Calculations on an Al vacancy close to the Si3N4/Al0.25Ga0.75N interface for the two polar orientations of Al0.25Ga0.75N (depth 3.2 Å into Al0.25Ga0.75N from interface 1 (metal-face Al0.25Ga0.75N(0001)/Si3N4 interface), bonded to 4 N) with TASK (remark: one site in one model; a nearby site is lower; a lower state of another sort isn't counted; the defect moves or rebonds away from this site; the same calculation in HSE06 missed its lab check) yield an Et − Ev (-2/-3), Al0.25Ga0.75N of 1.74 eV.
With HISS, we obtain for Ga replacing Si near the interface of SiO2 on the polar Al0.25Ga0.75N surfaces (2.3 Å deep in a-SiO2 beyond interface no. 1 (metal-polar Al0.25Ga0.75N(0001)), site bound to 4 O) (remark: one site in one model; a metastable level in HSE06; includes a wider rearrangement of the stack; the same calculation in HSE06 missed its lab check) an Et − Ev (0/-1), Al0.25Ga0.75N of 0.74 eV.
With r2SCAN meta-GGA, we obtain for V_N near the Al2O3/Al0.25Ga0.75N(0001) interface (3.5 Å into the Al0.25Ga0.75N from interface 2 (N-face (000-1) Al0.25Ga0.75N against Al2O3), site bonded to 4 Ga) (remark: one site in one model; the same calculation in HSE06 missed its lab check) an Et − Ev (+1/-1), Al0.25Ga0.75N of 2.71 eV.